Computed values

Formula  Symmetry  Case  Functional  Remark  Result
Ti2MoIr3Si3  Amm2  -  TM  doubtful: it includes the strain energy of another functional's geometry  formation enthalpy -0.89 eV per atom
HfZrNbS6  P312  sheet, 1 layer  rVV10  -  work function 5.54 eV